bare monoclinic-phase ZrO$_{2}$ ($\bar{1}$11) substrate, surface Zr atom (bonded to 5 O, and to O of the adsorbate; 1.1 Å below the adsorbate-free surface's top heavy atom) beside intact adsorbed EtCOOH, areal coverage of 0.75 per square nanometer by PBEsol ΔSCF on r²SCAN+rVV10 geometries (remark: its lab check passed, but had no case like this; at best metastable, as a reacted form is lower; a bond of the surface opens; less sure for a transition metal in a compound) -> core-level Zr 3d5/2 binding-energy shift (relative to the substrate's own line) -0.11 eV